Simulation summary

Within r²SCAN + Boltzmann transport, Si-terminated fluorite-type CoSi2(111) with one Al adatom per surface cell (cut with its top layer 0.77 Å above the next (Co) layer, 147 Å² surface cell) (remark: this method missed its lab check on pure metals) is found to have a diffuseness 1 - p of electron scattering (share of drift momentum lost, 0 if specular) of 0.399, an added resistivity times thickness per surface of a thick film of 7.53 μΩ cm nm, a diffuse-scattering cross-section per defect of 12.6 Å² and a rise in resistivity times thickness over the clean surface's, scaled to one defect per nm² of 2.37 μΩ cm nm.
Within RPBE ΔSCF on r²SCAN+rVV10 geometries, a surface W atom (bonded to 10 W, and to S of the adsorbate; 0.1 Å above the adsorbate-free surface's top heavy atom; one of 2 alike) beside intact adsorbed EtSH on bare (110)-oriented tungsten surface (coverage 0.88 per nm²) (remark: its lab check passed, but had no case like this; at best metastable, as a reacted form is lower) is found to have a core-level W 4f7/2 binding energy (from the Fermi level, calibrated to one measured line) of 31.20 eV and a core-level W 4f7/2 binding-energy shift (relative to the substrate's own line) of -0.19 eV.
interstitial O in amorphous In-Zn oxide (In:Zn = 5:1) (at a site where it rests at charge 0 as a peroxide ion, with O bonded to In at 2.24 Å, In at 2.26 Å, In at 2.48 Å, and O bonded to Zn at 1.99 Å, In at 2.16 Å, In at 2.47 Å) was studied in HSE06 hybrid DFT (remark: a learned potential made the glass; not checked against measurements, and a related check on crystals missed; the RPA puts such levels lower in energy; one site in one model), where its transition level below conduction band (0/-2) equals 0.56 eV.
The reaction O-H* + MoCp2H2 → O-MoH(C5H5)2* + H2 (MoCp2H2 = bis(cyclopentadienyl)dihydridomolybdenum) on hydroxylated monoclinic ZrO2 (-111) surface with a bridging OH density of 4.5 nm⁻² (1.33 nm² cell) was studied in r²SCAN+rVV10 (remark: not checked against measurements), where its reaction energy (from the separated reactants to the adsorbed products) equals -0.75 eV, its reaction energy (from the separated reactants to the separated products) equals -0.58 eV and its desorption energy of the gaseous product equals 0.17 eV.
Within r²SCAN+rVV10, the etch step (*Si)SiF3 + H2O2(g) → *Si(OH) + SiF3(OH)(g) (H2O2 breaking the last Si-Si back bond; once the site has reacted with 2 HF) on Si(100)-(2×1), with one H on each dimer atom (1.18 nm² cell) is found to have a zero-point correction to the adsorption energy before reaction of 0.04 eV and a zero-point correction to the reaction energy (from the separated reactants to the separated products) of 0.01 eV.
An ordered monolayer of the carboxylic acid C5H10O2 (R-COOH → RCOO* + H*, R = butyl, H* on a surface anion) on adsorbate-free α-Al2O3(0001) (2.56 molecules per nm², 1 per cell) was studied in rev-vdW-DF2 (remark: this kind of calculation missed its lab check), where its monolayer thickness (from the uncoated surface's top atom to the molecules', not counting H) equals 4.1 Å.
Within r²SCAN-D4//ωB97X-D3(BJ), dissociative electron attachment to gas-phase HfH2Cl2 yielding Cl⁻ and HfH2Cl (remark: not checked against measurements) is found to have a thermochemical threshold energy at 0 K of 1.97 eV.
Within CCSD(T)//PBE0-D3(BJ), the gas-phase reaction Ir(EtCp)(cod) + H2O → Ir(OH)(cod) + EtCpH (cod: 1,5-cyclooctadiene) (remark: not checked against measurements) is found to have a reaction enthalpy at 298 K of 217.6 kJ/mol.
the reaction MoCl5(g) + 5/2 H2O(g) → Mo(s) + 5/4 O2(g) + 5 HCl(g) was studied in optB88-vdW//rev-vdW-DF2 (remark: this method missed its lab check, putting depositions too far uphill), where its electronic reaction energy equals 6.99 eV, its reaction free energy with each gas at 1 bar (200 °C) equals 4.89 eV, its reaction free energy with each gas at 1 bar (300 °C) equals 4.55 eV and its reaction free energy with each gas at 1 bar (400 °C) equals 4.21 eV.
Within ωB97X-D3(BJ), gaseous IrH2Cl (name: chlorodihydridoiridium) is found to have a Ir-H distance (center to ligand) of 1.531 Å, a Ir-Cl distance of 2.184 Å, a Cl-Ir-H angle of 101 degrees and a H-Ir-H angle of 88 degrees.
Within a mean-field microkinetic model on r²SCAN+rVV10//rev-vdW-DF2 (worse than guessing on published processes), Nb(CH3)3Cl2/SiH4/H2 thermal ALD of NbSi2 (dosed in that order) on Si-terminated NbSi2(10-12) (doses: 10 Pa for 2 s then 100 Pa for 10 s then 100 Pa for 10 s, with 5 s purges) (remark: this model missed its lab check; the model has no sink for the precursor's carbon, so any that stays limits growth; some by-products' volatility is assumed; saturation is unsure, as dense layers rebuild the surface; self-limited growth, with solid SiC favoured) is found to have a net Nb growth per cycle (300 °C) of 1.2 atoms/nm², a net Si growth per cycle (300 °C) of 2.4 atoms/nm², a net Nb growth per cycle (400 °C) of 1.8 atoms/nm² and a net Si growth per cycle (400 °C) of 3.6 atoms/nm².
Within ωB97M-V//r²SCAN+rVV10, iPrOH adsorbed on α-quartz SiO2(0001) with 9.7 geminal silanols per nm² (coverage 0.70 per nm², intact) (remark: the same calculation in r2SCAN+rVV10 missed its lab check) is found to have an adsorption energy (negative if bound) of -0.67 eV.
the AlH(CH3)2Cl* + Ti(CH3)Cl2* ⟶ Al(CH3)2Cl* + TiH(CH3)Cl2* step at the Al-terminated γ-TiAl (110) slab was studied in optB88-vdW//rev-vdW-DF2 (remark: this method puts whole depositions too far uphill; a bond is so stretched that an adsorbate may be little more than its pieces), where its reaction energy (each species adsorbed separately) equals -0.54 eV.
Within scalar-relativistic r²SCAN, the Rh + Hg system (two neutral atoms in free space) (lowest electronic state found, spin-unrestricted) is found to have an expectation value of S² (0.9 Å apart) of 0.77, an expectation value of S² (1 Å apart) of 0.84, an expectation value of S² (1.1 Å apart) of 8.76, an expectation value of S² (1.2 Å apart) of 2.17, an expectation value of S² (1.3 Å apart) of 1.32 and an expectation value of S² (1.4 Å apart) of 0.84.
A Ga atom (bonded to 5 O; to 6 O without the defect; 2.15 Å from the defect) at an O vacancy (charge +2; the missing O was bonded to 4 Ga; nearest metals Ga at 2.1 Å, Ga at 2.2 Å, Ga at 2.3 Å, Ga at 2.4 Å and Ga at 3.3 Å) in amorphous Ga2O3 was studied in r2SCAN meta-GGA (remark: not checked against measurements; a learned potential made the glass; without the cell's charged background, about 0.2 eV higher per unit of positive charge; with the core hole its sign may differ), where its initial-state Ga 1s binding-energy shift (relative to its element's mean in the defect-free film) equals 0.37 eV and its initial-state Ga 1s binding-energy shift (relative to the same atom without the defect) equals 0.34 eV.
Al/Co-terminated CoAl(110) with adsorbed CHNCH was studied in rev-vdW-DF2, where its shortest bond from adsorbate C to surface Al equals 2.01 Å, its shortest bond from adsorbate C to surface Co equals 1.90 Å, its shortest bond from adsorbate N to surface Al equals 1.92 Å, its shortest bond from adsorbate N to surface Co equals 1.92 Å, its longest C-H bond length within the adsorbate equals 1.11 Å and its longest C-N bond length within the adsorbate equals 1.42 Å.
Within DD-RSH-CAM, H(S) in tungstenite (tungsten disulphide) in P6_3/mmc, no. 194 is found to have a distance from the H atom to its nearest neighbour, W (charge +1) of 2.06 Å, a displacement of the H atom from the lattice site (charge +1) of 0.53 Å, a distance from the H atom to its nearest neighbour, W (charge 0) of 2.03 Å, a displacement of the H atom from the lattice site (charge 0) of 0.58 Å, a distance from the H atom to its nearest neighbour, W (charge -1) of 1.95 Å and a displacement of the H atom from the lattice site (charge -1) of 0.63 Å.
Within r2SCAN meta-GGA, the (11-24) symmetric tilt boundary about the [1-100] axis in hexagonal close-packed Ti (remark: not checked against measurements; r2SCAN puts another bulk phase lower; may depend on the cell's size; the boundary is a wide layer) is found to have a work of separation to the crystal's plain, relaxed faces of 3.69 J/m².
a free-standing (001) film of 6 cation layers cut from polar orthorhombic (Pca21) HfO2 (polar axis c, 1×2 cell, with 2 × (OH⁻ added on the positive face and H⁺ added on the negative face), doped with 2 Lu for Hf and 1 O vacancy per 52 Å² cell, dopants in the outermost cation layer at the polarization's negative face) was studied in r²SCAN+rVV10 (remark: this method missed its lab check), where its segregation energy from the film's middle (negative if favorable) equals -0.183 eV per Lu.
Within optB88-vdW//rev-vdW-DF2, Ru(CH3C(O)CHC(CH2)O)(acac)2 adsorbed on Ru(0001) precovered with 15.7 Si per nm² (1.59 nm² cell, acac: acetylacetonate) (remark: the same calculation in rev-vdW-DF2 missed its lab check on clean surfaces; the search may have missed a lower arrangement of the layer) is found to have a formation energy (against Ru(s), CH4(g), H2O(g) and H2(g)) of 13.21 eV.
An In atom (bonded to 5 O at 2.02 to 2.49 Å) in amorphous oxide of In and Ga in the atomic ratio 1:1 (defect-free, quenched sample 3) was studied in LAK on r²SCAN geometries (remark: such values missed their lab check, which had only other elements; a learned potential made the glass), where its quadrupole coupling C_Q of ¹¹⁵In equals 306 MHz.
Within r2SCAN meta-GGA, an In atom (bonded to 5 O; 2.23 Å from the defect) at an O vacancy (charge 0; the missing O was bonded to 4 In; nearest metals In at 1.6 Å, In at 1.8 Å, In at 2.2 Å, In at 2.5 Å and In at 3.6 Å) in amorphous In2O3 (remark: such values missed their lab check, which had only other elements; a learned potential made the glass) is found to have a quadrupole coupling C_Q of ¹¹⁵In of -156 MHz and a field-gradient asymmetry η of 0.20.
Within RPBE//rev-vdW-DF2, the reaction HI* + O* → OH* + I* on Ni/Si-terminated NiSi(111) (remark: not checked against measurements) is found to have a reaction energy (each species adsorbed separately) of -1.53 eV.
Within one-shot HSE06 on r²SCAN+rVV10 orbitals and geometries, a (210) slab in vacuum with 19 cation layers cleaved from bulk rock-salt MgO (space group Fm-3m) (bare) (remark: this method missed its lab check; the k-mesh can miss a band edge) is found to have an ionisation energy (from the bulk band edge, mean of both faces) of 6.42 eV.
Si hopping between interstitial positions in aluminium nitride (path: the lowest for long-range travel within one plane, charge 0) was studied in DFT (PBEsol) (remark: a rival form or path lies close; not checked against measurements), where its lowest principal value of the saddle's elastic dipole less the ground state's orientation average (positive if it expands the crystal) equals -11.4 eV, its middle principal value of the saddle's elastic dipole less the ground state's orientation average (positive if it expands the crystal) equals 0.8 eV and its highest principal value of the saddle's elastic dipole less the ground state's orientation average (positive if it expands the crystal) equals 2.9 eV.
Within PBEsol on r²SCAN geometries, vacancy-mediated Mo diffusion in nickel monoaluminide in Pm-3m, no. 221 (on Ni's site, paired with a vacancy of Ni) (remark: the same calculation in r2SCAN missed its lab check; an upper bound) is found to have an activation energy of diffusion at a fixed vacancy concentration of 2.56 eV.
the aqueous cleavage of the Si-O bond of SiF3-OSi(OH)2F (a cluster model of SiO2) by acid hydrolysis with H3O⁺ (3 further explicit waters, etchant at 1 mol/L, associative path) was studied in ωB97M-V/SMD//B3LYP-D4 (remark: this method missed its lab check; probably too high, as the hydronium must stay beside the bond), where its Gibbs energy of the reactant complex relative to the separated reactants (25 °C) equals 31.5 kJ/mol, its Gibbs energy of the first transition state relative to the separated reactants (Si-O forms and H transfer, 25 °C) equals 55.2 kJ/mol, its Gibbs energy of the first intermediate relative to the separated reactants (adduct, 25 °C) equals 39.2 kJ/mol, its Gibbs energy of the second transition state relative to the separated reactants (2 H transfers, 25 °C) equals 60.3 kJ/mol, its Gibbs energy of the second intermediate relative to the separated reactants (adduct, 25 °C) equals 55.0 kJ/mol and its Gibbs energy of the third intermediate relative to the separated reactants (adduct, 25 °C) equals 63.8 kJ/mol.
Within rev-vdW-DF2, the band of the wag of CH2 bonded to C and S (mixed with the rock of CH3 bonded to C; one mode per cell) at the reacting site after the step OH* + EtSH → SEt* + H2O on hydroxylated m-HfO2(-111) surface (OH coverage: 2.3 nm⁻² terminal, 2.3 nm⁻² bridging) (1.3 nm² cell) (remark: not checked against measurements; the product may have lower forms) is found to have an infrared intensity (per cell, field normal to the surface) of 4.7 km/mol.
Within B2GP-PLYP-D3(BJ)//ωB97X-D3(BJ), the gas-phase ion-pair formation e⁻ + BMe(OMe) → B(OMe)⁺ + CH3⁻ + e⁻ (remark: not checked against measurements) is found to have a thermochemical threshold energy at 0 K of 11.27 eV.
Within HSE06 hybrid DFT, Os(Ga) in indium gallium zinc oxide in P2/m, no. 10 (with its cations ordered, net spin 2 μB at charge +1 and 3 μB at charge 0) is found to have a mass-weighted displacement ΔQ between the charge states (+1/0) of 2.75 amu^½ Å and a largest displacement of an atom between the charge states (+1/0) of 0.18 Å.
Within ωB97M-V//ωB97X-D3(BJ), gaseous TiCp(NH2)3 (name: triamido(cyclopentadienyl)titanium) (remark: not checked against measurements) is found to have a vertical ionization energy of 8.38 eV, an adiabatic ionization energy (the cation is rearranged) of 7.62 eV, an adiabatic electron affinity of 0.45 eV and an anion vertical detachment energy of 0.98 eV.
Within HSE06-D3(BJ)//r²SCAN+rVV10, the reaction Ge2H6 → GeH3* + GeH3* on Ge(100)-(2×1), with one H on each dimer atom (1.28 nm² cell) (remark: not checked against measurements) is found to have a reaction energy (from the separated reactants to the adsorbed products) of -0.48 eV.